BaAg2ZrS4 (I222) by r2SCAN+rVV10 => per-atom electron population of the occupied Ag(4d) states 9.8, mean energy of the filled silver 4d states measured from the valence band edge -4.45 eV, per-atom electron population of the occupied Ba(5p) states 6.0, mean energy of the filled barium 5p states measured from the valence band edge -13.56 eV, per-atom electron population of the occupied Zr(4d) states 2.7, per-atom electron population of the occupied S(3p) states 4.9
Sc₂RhGa₃ (P6₃/mmc) by r²SCAN => per-atom electron population of the occupied Sc(3d) states 1.8, DOS-weighted average of E − EF over occupied Sc 3d states -2.02 eV, per-atom electron population of the occupied Rh(4d) states 8.3, DOS-weighted average of E − EF over occupied Rh 4d states -3.04 eV, per-atom electron population of the occupied Ga(4s) states 1.0, DOS-weighted average of E − EF over occupied Ga 4s states -7.30 eV
SrBi₄Fe₄TiO₁₅ (Cm) by r2SCAN+U => per-atom electron population of the occupied Bi(6s) states 1.7, mean energy of the filled bismuth 6s states measured from the valence band edge -8.32 eV, per-atom electron population of the occupied Bi(6p) states 1.4, mean energy of the filled bismuth 6p states measured from the valence band edge -3.39 eV, per-atom electron population of the occupied Fe(3d) states 5.7, mean energy of the filled iron 3d states measured from the valence band edge -5.23 eV
TlAuCl₂F₂ (C2/c) by r2SCAN+rVV10 => per-atom electron population of the occupied Tl(6s) states 2.0, mean energy of the filled thallium 6s states measured from the valence band edge -2.30 eV, per-atom electron population of the occupied Tl(6p) states 0.4, mean energy of the filled thallium 6p states measured from the valence band edge -2.71 eV, per-atom electron population of the occupied Au(5d) states 8.8, mean energy of the filled gold 5d states measured from the valence band edge -3.87 eV
La₄RhGe₃ (Pmm2) by r²SCAN => per-atom electron population of the occupied Ge(4s) states 1.4, DOS-weighted average of E − EF over occupied Ge 4s states -8.36 eV, per-atom electron population of the occupied Ge(4p) states 2.8, DOS-weighted average of E − EF over occupied Ge 4p states -2.35 eV
Y₃AlSi₃ (Cmcm) by r²SCAN => per-atom electron population of the occupied Y(4d) states 2.2, DOS-weighted average of E − EF over occupied Y 4d states -2.07 eV, per-atom electron population of the occupied Al(3p) states 2.2, DOS-weighted average of E − EF over occupied Al 3p states -3.36 eV, per-atom electron population of the occupied Si(3p) states 3.0, DOS-weighted average of E − EF over occupied Si 3p states -3.00 eV
Cu₄InGe (F4̄3m) by r²SCAN => per-atom electron population of the occupied Ge(4s) states 1.7, DOS-weighted average of E − EF over occupied Ge 4s states -7.75 eV, per-atom electron population of the occupied Ge(4p) states 2.9, DOS-weighted average of E − EF over occupied Ge 4p states -3.94 eV
Hf₂NbTe (P4/mmm) by r²SCAN => per-atom electron population of the occupied Te(5p) states 4.2, DOS-weighted average of E − EF over occupied Te 5p states -5.04 eV
Ag₂CuI₃ (Cmc2₁) by r2SCAN+rVV10 => per-atom electron population of the occupied Ag(4d) states 9.9, mean energy of the filled silver 4d states measured from the valence band edge -3.63 eV, per-atom electron population of the occupied Cu(3d) states 9.9, mean energy of the filled copper 3d states measured from the valence band edge -1.34 eV, per-atom electron population of the occupied I(5p) states 5.4, mean energy of the filled iodine 5p states measured from the valence band edge -3.36 eV
NiV₂Se₅ (Cmcm) by r2SCAN+rVV10 => per-atom electron population of the occupied Ni(3d) states 8.7, DOS-weighted average of E − EF over occupied Ni 3d states -2.45 eV, per-atom electron population of the occupied V(3d) states 3.8, DOS-weighted average of E − EF over occupied V 3d states -2.44 eV, per-atom electron population of the occupied Se(4p) states 4.4, DOS-weighted average of E − EF over occupied Se 4p states -3.36 eV
Ba4SbPCl2 (P2/m) by r2SCAN+rVV10 => per-atom electron population of the occupied Ba(5p) states 6.0, mean energy of the filled barium 5p states measured from the valence band edge -13.26 eV, per-atom electron population of the occupied Sb(5s) states 1.8, mean energy of the filled antimony 5s states measured from the valence band edge -7.39 eV, per-atom electron population of the occupied Sb(5p) states 5.0, mean energy of the filled antimony 5p states measured from the valence band edge -0.58 eV
Ag₃Au₂In (C2/c) by r²SCAN => per-atom electron population of the occupied Ag(4d) states 9.8, DOS-weighted average of E − EF over occupied Ag 4d states -4.92 eV, per-atom electron population of the occupied Au(5d) states 9.7, DOS-weighted average of E − EF over occupied Au 5d states -4.42 eV, per-atom electron population of the occupied In(5s) states 1.4, DOS-weighted average of E − EF over occupied In 5s states -5.81 eV